Crystal & Symmetry & Case & Method & Volume [Å³/atom] \\
\hline
γ′-trinickel aluminide & - & ε_[001] = +2.4%, uniaxial & PBEsol & 11.0 \\
Ag$_{2}$TaSbO$_{6}$ & R$\bar{3}$ & - & PBE & 12.3 \\